We ran PBEsol on r2SCAN geometries on one impact of a neutral 25 eV Ar atom on p(2×2) asymmetric-dimer model of clean Si(100) (incident perpendicular to a 0 K slab, targeted 0.1 Å from the uppermost Si atom, undeflected path passing 0.10 Å from a top Si atom and 1.82 Å from one 1.4 Å below the top) (remark: not checked against measurements; not converged with the k-mesh; one trajectory, not a mean) and found that its net energy change of the relaxed slab plus any departed species at rest, relative to the pristine slab and the free projectile is 2.67 eV.
We ran r2SCAN+rVV10 on r2SCAN geometries on one impact of a neutral 50 eV Ar atom on fluorinated m-HfO₂(-111) (18.3 F nm⁻²) after 4.6 nm⁻² O → 2 F exchanges (perpendicular impact, aimed 0.85 Å laterally from a F atom lying 2.1 Å beneath the top and 1.61 Å from a Hf atom 2.9 Å beneath the top, 0 K slab) (remark: not checked against measurements; one trajectory, not a mean; too near zero to tell its sign) and found that its net energy change of the relaxed slab plus any departed species at rest, relative to the pristine slab and the free projectile is 0.57 eV.
When one impact of a neutral 50 eV Ar atom on α-quartz SiO2(0001) with 9.7 geminal silanols per nm², after 9.7 exchanges per nm² of OH for F (incident along the normal, on a line that passes 1.19 Å from F 1.3 Å above the top and 1.39 Å from Si at the top, slab at 0 K) is calculated with PBEsol on r2SCAN geometries (remark: not checked against measurements; one trajectory, not a mean), the net energy change of the relaxed slab plus any departed species at rest, relative to the pristine slab and the free projectile is 3.56 eV.